Simulation summary

hafnon (hafnium(IV) silicate), nitrogen–phosphorus defect pair (N_{O}–P_{Si}), charge +1, spin 1/2, about Cs symmetry, nucleus: O with 1 Si at 1.63 Å and 2 Hf at 2.11 to 2.31 Å, 2.8 Å from the atom with the most spin, mean of 2 alike by HSE -> ¹⁷O hyperfine coupling (A_xx + A_yy + A_zz)/3 -7.26 MHz, anisotropic ¹⁷O hyperfine coupling constant b (A∥ = a + 2b) -4.13 MHz, site spin magnetisation (Voronoi-cell integration) 0.023 electrons, site-projected net spin of s character (PAW sphere) 0.001 electrons, local p-channel spin population (PAW-sphere projection) 0.019 electrons
Pt (space group Fm-3m), free-standing 0.68 nm thick (111) film, 3 atomic layers, with 7.5 H atoms/nm² adsorbed in an ordered layer on the top face by GGA-PBEsol -> z(H) − z(highest film atom) 1.09 Å, d_min(H_ads–Pt) 1.76 Å
4H-carborundum, osmium replacing silicon, 4H polytype, charge -1, spin 1/2, on the hexagonal site of Si, about Cs symmetry, nucleus: Si with 4 C at 1.87 to 1.90 Å, 3.09 Å from the atom with the most spin by DD-PBE0 on HSE06 geometries -> site spin magnetisation (Voronoi-cell integration) 0.035 electrons
clean Rh(111), band of the bend of CH bonded to two C and Rh (mixed with the C-C stretch of CH bonded to two C and Rh; the 4th highest in wavenumber of 6 such; one mode per cell) at the reacting site after the step RuCp2 → Ru(C5H5)* + C5H5*, cell area 1.0 nm² by rev-vdW-DF2 (remark: such values missed their lab check in r2SCAN+rVV10; the product may have lower forms) -> band position (harmonic approximation) 936 cm^-1
m-hafnium dioxide, lanthanum–lanthanum defect pair (La_{Hf}–La_{Hf}), charge -1, spin 1/2, about C1 symmetry, nucleus: O with 3 Hf at 2.06 to 2.13 Å, 2.51 Å from the atom with the most spin by r2SCAN on HSE06 geometries (remark: this charge is never the stable one; the sign means little, as η is near 1) -> ¹⁷O quadrupole coupling constant -1.39 MHz
P_W substitutional defect in amorphous W2C, averaged over sites by RPBE on r2SCAN geometries (remark: not checked against measurements; a learned potential made the glass; only 2 sites gave a value; sites were chosen for an easy hop of the host's atom) -> E_b(solute–V_W), neighbouring pair, positive for attraction -0.66 eV
amorphous Ga-Zn oxide (Ga:Zn = 5:1), O atom (bonded to 3 Ga; 3.71 Å from the defect) at an O vacancy holding one H (charge +1; as H on metal; the missing O was bonded to 3 Ga; nearest metals Ga at 1.8 Å, Ga at 2.1 Å, Ga at 2.9 Å, Ga at 3.1 Å and Ga at 3.7 Å) by r²SCAN (remark: not checked against measurements; a learned potential made the glass; includes a lasting rearrangement of the glass; without the cell's charged background, about 0.2 eV higher per unit of positive charge; with the core hole its sign may differ) -> initial-state O 1s core-level binding energy shift relative to the O average in the defect-free film -0.08 eV, initial-state O 1s core-level shift (CLS) from the same atom's binding energy in the pristine structure -0.46 eV
Hf(NH2)Br2* → Hf(HBr)(NH)Br* on Hf/N-terminated HfN(100) by r2SCAN+rVV10//rev-vdW-DF2 (remark: the same calculation in rev-vdW-DF2 missed its lab check; the path's real top is probably higher; probably too high; only an estimate, as no saddle converged) -> intrinsic activation energy of the surface step, from the adsorbed reactant 2.50 eV
Au impurity at the Sigma 11 (113) symmetric tilt boundary about [1-10] in fcc Cu, lowest-energy site, one solute atom per 0.85 nm² by r²SCAN -> nearest Cu neighbor distance of the Au solute 2.60 Å, Bader charge of the Au solute -0.56 e, atomic volume of the Au solute (Voronoi) 13.1 Å3
reaction MoH2Cp2* → MoH2(cyclo[CCHCHCHCH])(Cp)* + H* on Mo/N-terminated β-Mo2N(001) by optB88-vdW//rev-vdW-DF2 (remark: the same calculation in rev-vdW-DF2 missed its lab check; an adsorbate's ring lies on the surface, and has nearly left its metal; it probably has a faster way to split) -> intrinsic activation energy of the surface step, from the adsorbed reactant 0.55 eV
otherwise clean GaN(10-10) surface, reaction CH3* + H* → CH4(g) (recombinative desorption) at two bonded surface atoms (In-CH3 and N-H), 1.32 nm² surface cell by rev-vdW-DF2//r2SCAN+rVV10 (remark: r2SCAN+rVV10 missed its lab check on barriers) -> forward activation energy 2.56 eV, reverse barrier height with respect to the products in their adsorbed state 1.05 eV
amorphous Ga-Zn-O with Ga:Zn = 1:2, O atom (neighbours Ga at 1.83 Å (which has 5 O), Zn at 1.92 Å (4 O), Zn at 1.93 Å (3 O); 2.93 Å from the defect) at an O vacancy (charge 0; the missing O was bonded to 1 Ga and 3 Zn; nearest metals Zn at 1.4 Å, Zn at 1.8 Å, Zn at 1.8 Å, Ga at 3.2 Å and Zn at 3.2 Å) by HSE06 on r2SCAN geometries (remark: such values missed their lab check; a learned potential made the glass; includes a lasting rearrangement of the glass) -> C_Q(¹⁷O) 3.71 MHz, EFG asymmetry parameter η 0.25
amorphous Ga-Zn-O with Ga:Zn = 1:5, O atom (bonded to 1 Ga and 2 Zn; 3.40 Å from the defect) at interstitial H (charge -1; as a hydroxyl; nearest metals Zn at 2.2 Å, Zn at 2.3 Å, Zn at 2.3 Å, Zn at 2.4 Å and Zn at 2.5 Å) by r²SCAN (remark: not checked against measurements; a learned potential made the glass; it may ionize in a larger cell; metals trap two of the electrons, and in HSE06 such forms are almost never as stable as charge +1; without the cell's charged background, about 0.2 eV higher per unit of positive charge; with the core hole its sign may differ) -> initial-state O 1s core-level binding energy shift relative to the O average in the defect-free film -0.28 eV, initial-state O 1s core-level shift (CLS) from the same atom's binding energy in the pristine structure -0.05 eV
initially clean, siloxane-terminated α-quartz SiO2(0001) with 4.9 O/nm² replaced by Cl (2 Cl per O), reaction O(surface) + Cl2(g) → 2 Cl(surface) + 1/2 O2(g), 1.44 nm² surface cell by r2SCAN+rVV10 (remark: not checked against measurements; a rebuilt layer, which a real surface needn't reach) -> ΔE_r averaged over coverage from 0 to this value 0.27 eV
gas-phase reaction WOF4(NH3) → WOF4 + NH3 by a collision-limit estimate on ωB97M(2)//PBE0-D3(BJ) (remark: not checked against measurements) -> log10 of the upper limit to the high-pressure-limit rate constant (s⁻¹) at 200 °C 5.2, log10 of the upper limit to the high-pressure-limit rate constant (s⁻¹) at 300 °C 7.2, log10 of the upper limit to the high-pressure-limit rate constant (s⁻¹) at 400 °C 8.6
Ru(0001)-(2×2) with 0.25 ML of O in hcp sites, C atom (bonded to 3 H and Si; one of 3 alike) of intact adsorbed SiMe3(OH), at a coverage of 0.99/nm² by r2SCAN+rVV10 -> length of the C–H bond 1.09 Å, length of the C–Si bond 1.85 Å, vertical offset Δz from the highest non-H atom of the pre-adsorption surface 2.4 Å
second TS for breaking the Si-Si bond of Si(SiH3)F2-SiH3 (model cluster for silicon) by water in water, 6 further explicit waters, in pure water, associative path; at this point: Si-Si breaks by B3LYP-D4/C-PCM -> d(Si–Si) for the bond to the leaving group 3.445 Å, imag. freq. (abs. value) 54 cm^-1
loss of one Br atom from adsorbed SiH2Br2 to the Mo(111) surface, leaving SiH2Br* and Br* by optB88-vdW//rev-vdW-DF2 (remark: the same calculation in rev-vdW-DF2 missed its lab check; it probably has a faster way to split; the saddle is mainly another motion than the bond's breaking; further bonds break past the saddle) -> intrinsic activation energy of the surface step, from the adsorbed reactant 0.03 eV, TS energy vs. gas-phase reactant -0.91 eV
monoclinic ZrO2(-111) hydroxylated to 4.5 bridged OH groups/nm², C atom (bonded to 3 H and C; one of 3 alike) of intact adsorbed tBuCOOH, at a coverage of 0.75/nm² by r2SCAN ΔSCF on r2SCAN+rVV10 geometries (remark: not checked against measurements; at best metastable, as a reacted form is lower) -> core-level C 1s binding-energy shift (relative to C bonded to 3 H and C in gaseous tBuCOOH, a mean over 3 such atoms) -0.44 eV, initial-state part of the C 1s shift (relative to C bonded to 3 H and C in gaseous tBuCOOH, a mean over 3 such atoms) 0.37 eV, final-state (screening) part of the C 1s shift (relative to C bonded to 3 H and C in gaseous tBuCOOH, a mean over 3 such atoms) -0.81 eV
pristine GaAs (110) facet, surface As atom (bonded to H and 3 Ga; 0.6 Å below the adsorbate-free surface's top heavy atom) beside the adsorbed product of the step N2H4 → NHNH2* + H* (N2H4 dissociates at a bond to H), at a coverage of 0.74/nm² by r2SCAN on r2SCAN+rVV10 geometries (remark: the product may have lower forms) -> Bader charge on As in the ground state -0.30 e, Bader atomic charge q(As) in the core-hole final state, hole charge counted -0.38 e
gaseous SbCl2(NMe3), name: dichloro(trimethylamine)antimony by ωB97M-V//ωB97X-D3(BJ) (remark: not checked against measurements) -> AIE 6.01 eV
first transition state in the aqueous cleavage of the Si-O bond of SiF3-OTi(OH)3 (a cluster model of a silicate of Ti) by water, 3 further explicit waters, in pure water, associative path; at this point: Si-O forms and H transfer by ωB97M-V/SMD//B3LYP-D4 -> Wiberg bond index of the Si–O bond to the leaving group 0.79, IAO partial charge of the central Si 2.01 e, leaving O atom charge (IAO) -0.96 e, Wiberg index of the developing Si···O bond 0.41
the product complex of the gas-phase abstraction SiH(N(CH3)2)3 + O → SiH(N(CH2)(CH3))(N(CH3)2)2 + OH, triplet by ωB97M-V//ωB97X-D3(BJ) (remark: not checked against measurements) -> relative enthalpy at 298 K (vs. separated reactants) -76.0 kJ/mol
decomposition of surface-bound Ir(CH2CHCH2)3 to surface-bound Ir(CH2CHCH2)2(CH2CCH2) and H on Ir(211) with 7.7 coadsorbed CO per nm², surface cell area 1.82 nm² by rev-vdW-DF2 (remark: this method missed its lab check on clean surfaces' barriers; any barrier to entering the layer is left out) -> TS energy vs. gas-phase reactant -1.59 eV
SiF3-NHSiH3 + H3O⁺ acid hydrolysis reaction in water (Si–N cleavage, silicon nitride cluster model), microsolvated by 2 extra waters, 1 mol/L etchant, associative route by ωB97M-V/C-PCM//B3LYP-D4 (remark: this method missed its lab check; ωB97M-V's Si-N barriers are far below those from measured etch rates) -> maximum Gibbs energy rise from the reactants or any minimum to a later transition state at 25 °C 62.5 kJ/mol, common logarithm of the transition-state theory (TST) rate per bond per second in 1 molar etchant at 25 °C 1.8
hexagonal TaN (tantalum(III) nitride) (space group #189), ε polymorph, slip plane (11-20), shear direction [0001], all other stresses zero by r²SCAN (remark: not checked against measurements) -> engineering shear strain γ_m corresponding to the stress maximum 17.5 %
clean W(110), surface W atom (bonded to H and 10 W; level with the adsorbate-free surface's top heavy atom) beside intact adsorbed (benzene)(1,3-cyclohexadiene)ruthenium, at a coverage of 0.88/nm² by RPBE ΔSCF on r2SCAN+rVV10 geometries (remark: its lab check passed, but had no case like this; partly dissociated, with a bond stretched by over 18%) -> binding energy of the W 4f7/2 photoemission line (zero at the Fermi level, calibrated using one measured line) 31.21 eV, ΔBE(W 4f7/2) vs. the substrate peak -0.18 eV
tetragonal (P42/nmc) phase of HfO2 doped with Ba on 6.25% of cation sites, with 3.12% of the O sites vacant for charge compensation, Hf30Ba2O62 SQS supercell, one configuration, matched to the polar phase's (111) plane at 0% biaxial strain, own lowest-energy orientation by HSE06 on r2SCAN+rVV10 geometries (remark: the same calculation in r2SCAN+rVV10 missed its lab check; the tetragonal cell is distorted, and is tetragonal only on average) -> energy above the polar Pca2_1 film -2.8 meV per formula unit
CH2CNH/NiAl(100) (Al-terminated) by detailed balance with unit sticking on RPBE//rev-vdW-DF2 (remark: the same calculation in rev-vdW-DF2 missed its lab check on binding energies) -> log10 k_des(200 °C) in s⁻¹ -8.2, log10 k_des(300 °C) in s⁻¹ -3.5, log10 k_des(400 °C) in s⁻¹ -0.3
zircon (ZrSiO4), fluorine–vacancy defect pair (F_{O}–Vac_{Si}), charge 0, spin 1/2, about Cs symmetry, nucleus: Zr with 8 O at 2.14 to 2.20 Å, 2.16 Å from the atom with the most spin by HSE (remark: the isotropic part is numerically unsure by about 3 MHz; the isotropic part lacks core polarization) -> zirconium-91 principal hyperfine coupling (smallest in magnitude) 3.27 MHz, ⁹¹Zr principal hyperfine coupling constant of intermediate magnitude 4.42 MHz, largest-magnitude principal value of the ⁹¹Zr hyperfine tensor 4.62 MHz
a-InGaZnO4 cooled at a rate of 3 × 10¹² K/s, O atom (of those within 4 Å) whose 1s level changes most at interstitial H (charge -1) by r²SCAN (remark: such values missed their lab check; a learned potential made the glass; most sites include a lasting rearrangement of the glass; most sites probably have a lower form) -> absolute value of C_Q(¹⁷O), averaged over the 5 sites with 1 In + 2 Ga coordination 5.11 MHz
amorphous oxide with a metal composition of In:Ga:Zn = 2:1:2, O atom (neighbours Ga at 1.92 Å (which has 5 O), Zn at 2.03 Å (4 O), In at 2.19 Å (4 O), In at 2.27 Å (6 O); 2.66 Å from the defect) at an O vacancy holding two H (charge 0; as two H on metals; the missing O was bonded to 1 In, 1 Ga and 1 Zn; nearest metals Ga at 1.7 Å, Zn at 2.1 Å, In at 2.2 Å, Zn at 3.4 Å and Ga at 3.5 Å) by r2SCAN ΔSCF (remark: not checked against measurements; a learned potential made the glass) -> O 1s core-level binding energy shift relative to the O average in the defect-free film 0.29 eV